{"compound": "(100) BaMg₂AuZn surface", "space_group": "I4mm", "system": "6.7 Å thin film", "method": "MS1", "work function [eV]": 3.12}
{"compound": "(001) YAgS₂ surface", "space_group": "P4̄2₁m", "system": "16.3 Å thin film", "method": "PBEsol", "ionization energy [eV]": 5.34}
{"compound": "NpIrSn", "space_group": "P6̄2m", "method": "PBEsol", "net spin moment [μB/atom]": 1.11}
{"compound": "(100) In₄AlP₃Sb₂ surface", "space_group": "I4̄m2", "system": "6.4 Å thin film", "method": "r2SCAN", "surface energy γ [J m-2]": 0.66}
{"compound": "SrMg2PtGa", "system": "(100) film, about 9 Å thick, with In for the outermost Ga", "method": "HSE06", "remark": "doubtful", "work function [eV]": 3.36}
{"compound": "Ba2CaSnTe4", "space_group": "P2/m", "system": "neutral Sn vacancy, 32-atom cell, from the pure elements", "method": "SevenNet-0 (machine-learned potential)", "energy of formation [eV]": 0.90}
{"compound": "zinc titanium nitride", "space_group": "I4̄2d", "system": "neutral zinc on the titanium site, 40-atom simulation cell", "method": "r²SCAN+D3(BJ)-ATM", "net μ_spin per cell [μB]": 2, "largest atomic spin magnetic moment [μB]": 0.240}
{"compound": "HfPdZn4", "space_group": "P4/mmm", "system": "(101) surface, 11.5 Å film", "method": "MS-PBEl", "remark": "doubtful: it includes the strain energy of another functional's geometry", "surface energy γ [J m-2]": 1.54}
{"compound": "In₄HgSeTe₂", "space_group": "P2/m", "system": "neutral indium vacancy (next to 1 Hg, 2 Se and 3 Te), 32-atom simulation cell, with respect to the elemental phases", "method": "r²SCAN+SOC", "remark": "doubtful: it includes the strain energy of another functional's geometry", "energy of formation [eV]": 0.57}
{"compound": "Mg₄AuCu₂Al", "space_group": "C2/m", "method": "HSE06", "V/N [Å^3/atom]": 17.1}
{"compound": "(010) BaPtZn₃ surface", "space_group": "Cmc2₁", "system": "18.0 Å thin film", "method": "r2SCAN", "DOS within ~0.2 eV of E_F [states/eV per atom]": 0.465}
{"compound": "(0001) Fe₃Pt surface", "space_group": "P6₃/mmc", "system": "10.6 Å thin film", "method": "r2SCAN", "mean distance to the closest neighbouring atom [Å]": 2.599, "slab thickness d between the centres of the outermost atoms [Å]": 8.856, "minimum interatomic distance [Å]": 2.576}
{"compound": "Sc₃Pt₂Al", "space_group": "Immm", "method": "PET-OMat-S (machine-learned potential)", "arithmetic mean of the Voigt and Reuss shear moduli [GPa]": 42.20, "polycrystalline Young's modulus (Hill) [GPa]": 111.8, "Poisson's ratio ν_H in the Hill approximation": 0.325, "speed of sound (longitudinal, polycrystalline) [km s⁻¹]": 4.520, "S-wave velocity of the polycrystalline material [km s⁻¹]": 2.303, "elastic-constant Debye temperature T_D [K]": 286.9}
{"compound": "elemental iron", "space_group": "R3̄m", "method": "PBEsol", "lattice parameter a [Å]": 2.425, "unit-cell parameter c [Å]": 17.39, "density ρ [g cm⁻³]": 9.426, "mean distance to the closest neighbouring atom [Å]": 2.366, "minimum interatomic distance [Å]": 2.346, "measured": "Fe (α, Im-3m): density = 7.87 g/cm³"}
{"compound": "Ca₂HgO₃", "space_group": "Immm", "method": "r2SCAN", "compression modulus [GPa]": 119}
{"compound": "Y6RhZn5", "space_group": "C2/m", "system": "Ga substituting for Zn (next to 8 Y and 6 Zn), 1 in 15", "method": "r2SCAN", "DOS within ~0.4 eV of E_F [states/eV per atom]": 0.599}
{"compound": "La₃PdPtGe₄", "space_group": "Cm", "method": "r2SCAN", "density ρ [g cm⁻³]": 8.004, "mean distance to the closest neighbouring atom [Å]": 2.721, "lattice parameter a [Å]": 11.44, "b [Å]": 4.347, "unit-cell parameter c [Å]": 8.577, "lattice parameter β (conventional cell) [degrees]": 101.2}
{"compound": "FrAsSe3", "space_group": "P21", "method": "rMS-RPBEl", "m_e* [mₑ]": 0.73}
{"compound": "Ti2CSb", "space_group": "R-3m", "method": "HSEsol", "DOS within ~0.4 eV of E_F [states/eV per atom]": 0.622}
{"compound": "Cr₃Mn₄", "space_group": "I4/mmm", "method": "HSE06", "computed bandgap energy [eV]": 0.00}
{"compound": "(100) RuNiGeSi surface", "space_group": "P2₁", "system": "13.9 Å thin film", "method": "PBEsol", "work function [eV]": 4.33}
{"compound": "CaMnCl₆", "space_group": "C2", "method": "r²SCAN+rVV10", "largest atomic spin magnetic moment [μB]": 2.993}
{"compound": "lutetium oxide bromide", "space_group": "R3̄m", "system": "atomically thin sheet, layer number N = 1", "method": "LDA", "conduction band minimum below the vacuum level [eV]": 3.69}
{"compound": "CaMg₂Zn₉", "space_group": "C2/m", "method": "PBEsol", "DOS within ~0.4 eV of E_F [states/eV per atom]": 0.279}
{"compound": "ordered Al₀.₅Ga₀.₅Se", "space_group": "Cm", "method": "rVV10", "remark": "doubtful: it relaxed to a cell whose proportions differ from the given one's by over 8%", "hole conductivity effective mass (directional harmonic mean) [mₑ]": 0.245, "arithmetic mean of the Voigt and Reuss shear moduli [GPa]": 16.70, "polycrystalline Young's modulus (Hill) [GPa]": 42.43, "Γ-point frequency of the computational cell's topmost phonon branch [cm⁻¹]": 375.4, "ΔH_mix relative to GaSe (R3̄m) and AlSe (R3̄m) [meV atom⁻¹]": -19.62, "Poisson's ratio ν_H in the Hill approximation": 0.270}
{"compound": "CaSn₂Te₃", "space_group": "P3̄m1", "method": "OFR2", "hole conductivity effective mass (directional harmonic mean) [mₑ]": 0.142}
{"compound": "Fe2NiTe2", "space_group": "Ibam", "system": "sheet, 2 layers", "method": "r²SCAN+D3(BJ)", "energy of cleavage [J m-2]": 0.44}
{"compound": "(100) Au₂PdSn surface", "space_group": "I4̄m2", "system": "4.1 Å thin film", "method": "HSE12s", "remark": "doubtful", "DOS within ~0.2 eV of E_F [states/eV per atom]": 0.262}
{"compound": "(101̄0) Hf₆GaSb₂ surface", "space_group": "P6̄2m", "system": "13.0 Å thin film", "method": "HSE06", "computed bandgap energy [eV]": 0.00}
{"compound": "InAlAsSb", "space_group": "R3m", "method": "HSE06", "computed minimum vertical band gap [eV]": 0.343}
{"compound": "CaZr2TeO8", "space_group": "Cmmm", "system": "S substituting for O (next to 1 Ca, 1 Te and 1 Zr), 1 in 16", "method": "r²SCAN+D3(BJ)", "remark": "doubtful: the cell isn't fully relaxed", "ΔE_sub [eV]": 3.63}
{"compound": "Ni₃Zn₂O₈", "space_group": "C2/m", "system": "sulfur replacing oxygen (next to 3 Ni), 6.25% S doping", "method": "PBEsol", "net μ_spin per cell [μB]": 1.999, "largest atomic spin magnetic moment [μB]": 0.422}